Computed values

BEEF-vdW predicts that the (100) surface of Zn2InAl2 [I4/mmm] (9.9 Å film) (remark: doubtful) has a density of states within about 0.2 eV of the Fermi energy of 0.462 states/eV per atom.
r2SCAN meta-GGA predicts that a (010) slab of orthorhombic Ta<sub>2</sub>Ti<sub>3</sub>C<sub>5</sub> [Immm, no. 71] (8.7 Å thick layer) has a density of states within about 0.2 eV of the Fermi energy of 0.220 states/eV per atom.
HSE06 hybrid DFT gives the (001) surface of Ti2Ta2C3 [C2/m] (15.5 Å film) a density of states within about 0.2 eV of the Fermi energy of 0.350 states/eV per atom.
DFT-LDA predicts that a (100) slab of tetragonal Pt<sub>7</sub>AlGe<sub>2</sub> [I4/mmm, no. 139] (4.0 Å thick layer) has a density of states within about 0.2 eV of the Fermi energy of 0.560 states/eV per atom.
DFT-LDA gives Mg2YNi [Cmcm] a density of states within about 0.2 eV of the Fermi energy of 0.634 states/eV per atom.
WC predicts that a (110) slab of cubic YbGa [Pm-3m, no. 221] (5.0 Å thick layer) (remark: doubtful) has a density of states within about 0.2 eV of the Fermi energy of 2.741 states/eV per atom.
r2SCAN meta-GGA predicts that a (11-20) slab of trigonal RuCo<sub>2</sub>Ag [P3m1, no. 156] (3.9 Å thick layer) has a density of states within about 0.2 eV of the Fermi energy of 0.731 states/eV per atom, a spin polarisation near the Fermi level of -49.10 % and a highest spin magnetic moment among all atomic sites of 2.193 μ_B.
r2SCAN meta-GGA predicts that a (10-10) slab of trigonal Mg<sub>3</sub>IrCu<sub>2</sub> [P-3m1, no. 164] (11.4 Å thick layer) has a density of states within about 0.2 eV of the Fermi energy of 0.345 states/eV per atom.